{"formula": "Sr3Lu4O9", "sg": "R3", "case": "neutral Lu-on-Sr antisite (site 1 of 3), 32-atom cell", "xc": "DFT (r2SCAN)", "calculated widest gap near the Fermi level [eV]": 3.449, "calculated gap between filled and empty levels [eV]": 0.000}
{"formula": "LiSr2SiO4F", "sg": "P2_1/m, no. 11", "xc": "hybrid DFT (HSE06)", "calculated widest gap near the Fermi level [eV]": 6.696, "calculated gap between filled and empty levels [eV]": 6.696}
{"formula": "YGaAl6N8", "sg": "P-42m", "case": "neutral Ga-on-Al antisite (site 1 of 3), 32-atom cell", "xc": "GW (G0W0@r²SCAN)", "calculated widest gap near the Fermi level [eV]": 3.903, "calculated gap between filled and empty levels [eV]": 3.903}
{"formula": "Sr3Al2Hf3O12", "sg": "R3, no. 146", "case": "neutral oxygen vacancy (site 1 of 4), 40 atoms per supercell", "xc": "HISS", "calculated widest gap near the Fermi level [eV]": 3.156, "calculated gap between filled and empty levels [eV]": 3.035}
{"formula": "NaAuO2", "sg": "Cmcm, no. 63", "case": "substitutional nickel on the gold site, sublattice concentration 1/8", "xc": "DFT (r2SCAN)", "calculated widest gap near the Fermi level [eV]": 0.731, "calculated gap between filled and empty levels [eV]": 0.345}
{"formula": "RbGd2CuS4", "sg": "Cmcm", "case": "P substituting for S (next to 2 Cu), 1 in 16", "xc": "DFT (PBEsol)", "calculated widest gap near the Fermi level [eV]": 0.492, "calculated gap between filled and empty levels [eV]": 0.000}
{"formula": "Rb2PdF3Cl", "sg": "Amm2", "xc": "LAK", "remark": "doubtful", "calculated widest gap near the Fermi level [eV]": 2.050}
{"formula": "Mg2Cd2ZnTe5", "sg": "I-4m2", "case": "In substituting for Cd, 25% In", "xc": "SOGGA11-X", "remark": "doubtful: a missing or small moment may come from starting with too little spin, or none", "calculated widest gap near the Fermi level [eV]": 2.025, "net spin moment of the cell [μB]": 0.000, "largest spin moment on one atom [μB]": 0.000}
{"formula": "Sr3IrO6", "sg": "P2_1/c, no. 14", "xc": "HSE12", "remark": "not the ground state", "calculated widest gap near the Fermi level [eV]": 2.227, "calculated gap between filled and empty levels [eV]": 2.227, "largest spin moment on one atom [μB]": 1.532}
{"formula": "LuBi2O4At", "sg": "P4/mmm", "case": "Mg substituting for Bi, 1 in 8", "xc": "hybrid DFT (HSE06)", "calculated widest gap near the Fermi level [eV]": 1.536, "calculated gap between filled and empty levels [eV]": 0.000}
{"formula": "CsLaTe2", "sg": "P63/mmc", "xc": "B3PW91", "calculated widest gap near the Fermi level [eV]": 2.749, "calculated gap between filled and empty levels [eV]": 2.749}
{"formula": "FeC6N6H8O2", "sg": "C2/m, no. 12", "case": "substitutional silicon on the nitrogen site (next to 2 C), sublattice concentration 1/12", "xc": "HISS", "remark": "doubtful", "calculated widest gap near the Fermi level [eV]": 2.116}